First-principles data

## LaLuIr4B4N2 (space group Cmmm)
PET-MAD-S 1.6 (machine-learned potential) results
remark: doubtful: the cell and its end members may not have kept one structure
energy of mixing from LaIr2B2N and LuIr2B2N in the I4/mmm structure: 3.853 meV/atom